Computed values

## layered perovskite Sr2MoO4
r2SCAN results
nearest-neighbour Mo–O distance: 1.97 angstrom
nearest-neighbour Sr–O distance: 2.42 angstrom

## orthorhombic RbH2I (Pmmn)
r2SCAN+rVV10 results
H–H nearest-neighbor distance: 0.75 angstrom
nearest-neighbour H–I distance: 3.03 angstrom
nearest-neighbour Rb–H distance: 3.10 angstrom

## triclinic C7H7N2O8Pr (P-1)
r2SCAN+rVV10 results
nearest-neighbour O–H distance: 0.98 angstrom
nearest-neighbour C–H distance: 1.08 angstrom
nearest-neighbour C–O distance: 1.24 angstrom
nearest-neighbour C–N distance: 1.33 angstrom
nearest-neighbour Pr–O distance: 2.48 angstrom

## Nb2FeNi3 (P63/mmc)
r2SCAN results
Ni–Ni nearest-neighbor distance: 2.37 angstrom
nearest-neighbour Fe–Ni distance: 2.40 angstrom
nearest-neighbour Nb–Ni distance: 2.76 angstrom

## rhombohedral InTaCl6 (R-3m)
r2SCAN+rVV10 results
nearest-neighbour Ta–Cl distance: 2.35 angstrom
nearest-neighbour In–Cl distance: 3.43 angstrom

## αII-VO(PO4)
r2SCAN+rVV10 results
nearest-neighbour P–O distance: 1.54 angstrom
nearest-neighbour V–O distance: 1.57 angstrom

## monoclinic Bi2NiMnO6 (C2/c)
r2SCAN+U results
nearest-neighbour Mn–O distance: 1.90 angstrom
nearest-neighbour Ni–O distance: 2.06 angstrom
nearest-neighbour Bi–O distance: 2.24 angstrom

## Mg2V3O8 (C2/m)
r2SCAN+U results
nearest-neighbour V–O distance: 1.83 angstrom
nearest-neighbour Mg–O distance: 2.04 angstrom

## rhombohedral Sr2CuZn (R3m)
r2SCAN+rVV10 results
nearest-neighbour Cu–Zn distance: 2.51 angstrom
nearest-neighbour Sr–Cu distance: 3.24 angstrom
nearest-neighbour Sr–Zn distance: 3.25 angstrom

## InAlSe3 (Cmc21)
r2SCAN+rVV10 results
nearest-neighbour Al–Se distance: 2.36 angstrom
nearest-neighbour In–Se distance: 2.67 angstrom

## In2O3 (Pbcn)
r2SCAN results
nearest-neighbour In–O distance: 2.14 angstrom

## triclinic K4Ni3O6 (P1)
r2SCAN+U results
nearest-neighbour Ni–O distance: 1.77 angstrom
nearest-neighbour K–O distance: 2.62 angstrom

## hexagonal Y4AlN3 (P6_3/mmc)
r2SCAN results
nearest-neighbour Y–N distance: 2.38 angstrom
nearest-neighbour Y–Al distance: 3.22 angstrom

## orthorhombic Sr3Pt (Cmcm)
r2SCAN+rVV10 results
nearest-neighbour Sr–Pt distance: 3.05 angstrom

## monoclinic CrTaS4 (P2/m)
r2SCAN+rVV10 results
nearest-neighbour Cr–S distance: 2.40 angstrom
nearest-neighbour Ta–S distance: 2.42 angstrom

## monoclinic Ba2Mg3Si4 (C2/m)
r2SCAN results
Si–Si nearest-neighbor distance: 2.40 angstrom
nearest-neighbour Mg–Si distance: 2.73 angstrom
nearest-neighbour Ba–Si distance: 3.42 angstrom

## beta-MgMoO4 (C2/m)
r2SCAN results
nearest-neighbour Mo–O distance: 1.74 angstrom
nearest-neighbour Mg–O distance: 2.03 angstrom

## rock-salt ZrAs
r2SCAN results
nearest-neighbour Zr–As distance: 2.73 angstrom

## HgSb2F12 (P-1)
r2SCAN+rVV10 results
nearest-neighbour Sb–F distance: 1.85 angstrom
nearest-neighbour Hg–F distance: 2.29 angstrom

## triclinic SrFe2(P2O7)2 (P-1)
r2SCAN+U results
nearest-neighbour P–O distance: 1.50 angstrom
nearest-neighbour Fe–O distance: 1.95 angstrom
nearest-neighbour Sr–O distance: 2.49 angstrom

## orthorhombic Tb2S2IBr (Pmm2)
r2SCAN+rVV10 results
nearest-neighbour Tb–S distance: 2.72 angstrom
nearest-neighbour Tb–Br distance: 2.83 angstrom
nearest-neighbour Tb–I distance: 3.03 angstrom

## monoclinic Zr2NiP (P2_1/m)
r2SCAN results
nearest-neighbour Ni–P distance: 2.30 angstrom
nearest-neighbour Zr–Ni distance: 2.66 angstrom
nearest-neighbour Zr–P distance: 2.71 angstrom

## MnAl2O4 spinel (Fd-3m)
r2SCAN+U results
nearest-neighbour Al–O distance: 1.93 angstrom
nearest-neighbour Mn–O distance: 2.01 angstrom

## hexagonal Th7Rh3 (P6_3mc)
r2SCAN results
nearest-neighbour Th–Rh distance: 2.86 angstrom

## orthorhombic BiNbO4 (Cmc2_1)
r2SCAN results
nearest-neighbour Nb–O distance: 1.85 angstrom
nearest-neighbour Bi–O distance: 2.26 angstrom

## monoclinic InBrF (C2/m)
r2SCAN+rVV10 results
nearest-neighbour In–F distance: 2.12 angstrom
nearest-neighbour In–Br distance: 2.69 angstrom

## tetragonal Sr6Cu3N5 (P4_2mc)
r2SCAN results
nearest-neighbour Cu–N distance: 1.83 angstrom
nearest-neighbour Sr–N distance: 2.50 angstrom

## Ag2HgGeSe4 (I-42m)
r2SCAN+rVV10 results
nearest-neighbour Ge–Se distance: 2.38 angstrom
nearest-neighbour Ag–Se distance: 2.61 angstrom
nearest-neighbour Hg–Se distance: 2.69 angstrom

## lithium niobate-type MgTiO3
r2SCAN results
nearest-neighbour Ti–O distance: 1.85 angstrom
nearest-neighbour Mg–O distance: 2.05 angstrom

## monoclinic TiSnTe4 (P2/m)
r2SCAN+rVV10 results
nearest-neighbour Ti–Te distance: 2.77 angstrom
nearest-neighbour Sn–Te distance: 2.95 angstrom

## tetragonal ZrNi4As2 (P4_2/mnm)
r2SCAN results
nearest-neighbour Ni–As distance: 2.34 angstrom
nearest-neighbour Zr–As distance: 2.82 angstrom

## tetragonal CuZn2AlTe4 (I-42m)
r2SCAN+rVV10 results
nearest-neighbour Cu–Te distance: 2.57 angstrom
nearest-neighbour Al–Te distance: 2.63 angstrom
nearest-neighbour Zn–Te distance: 2.63 angstrom